DFT results

1. cubic Y-Pd-In compound Y4PdIn12 in Im-3m, #229: r2SCAN Fermi-level density of states 0.22 per eV per atom
2. Pd3Au3Zn2 in P-62m: r2SCAN Fermi-level density of states 0.27 per eV per atom